- SrMgO2 (space group Pnma): DFT (PBE) (remark: doubtful) m_h* (harmonic average over directions) 1.189 m_e
- Ge2SSe, 2D sheet: WC m_h* (harmonic average over directions) 0.165 m_e
- CsLaAu4O8 (space group I-4): SCAN m_h* (harmonic average over directions) 4.118 m_e
- Na3BN2 (space group P21/c), (100) plane strained biaxially by -1.6%: revTPSS m_h* (harmonic average over directions) 2.886 m_e